formula & space group & system & method & remark & maximum local spin moment [Bohr magnetons] \\
\hline
Na2Li2NpO5 & Cm & - & r²SCAN & - & 0.960 \\
CrCu3Se4 & P-43m & - & HSE06 & - & 2.413 \\
Cs$_{2}$TlMnCl$_{6}$ & Fm-3m & - & HSE12s & - & 4.414 \\
Nd$_{2}$CN$_{2}$O$_{2}$ & P-3m1 & - & HSE06 & - & 2.823 \\
TlAgMnSnBr6 & R3 & - & DD-r2SCANH & - & 4.555 \\
MnSbS$_{2}$Cl & Pnma & - & SOGGA11 & not the ground state & 4.425 \\
TaTi$_{2}$O$_{6}$(001) surface & P4$_{2}$/mnm & 17.9 Å film & PBEsol & - & 0.000 \\
Cs$_{2}$MnSnTe$_{4}$ & P-1 & - & mBEEF & - & 4.401 \\
Cr$_{2}$TiO$_{4}$ & Fddd & - & MGGAC & - & 3.561 \\
Ba2NiN2 & I4/mmm & - & BEEF-vdW & - & 0.943 \\
Fe$_{4}$Pt$_{5}$Ni(110) surface & P4/mmm & 7.6 Å film & HSE06 & doubtful: the cells may be in different spin or electronic states, so their differences needn't come from the stated change & 3.586 \\
PbMn$_{2}$Cl$_{6}$ & P-31m & - & r2SCAN+rVV10 & - & 4.578 \\
Mg2PN3 & Cmc21 & Re substituting for Mg, 1 in 16 & r2SCAN+D3(BJ)-ATM & doubtful: differences from other cells or methods may come from unequal k-meshes, smearings or other settings & 1.487 \\
vanadium(IV) selenide & R3m & free-standing 2D crystal, 3 layers & HISS & - & 1.266 \\
perovskite SmRhO$_{3}$ & - & - & WC & - & 5.127 \\
orthorhombic-II hafnium(IV) oxide & - & Mn$_\text{Hf}$ defect, 1 in 8 & r²SCAN & doubtful: differences from other cells or methods may come from unequal k-meshes, smearings or other settings & 2.695 \\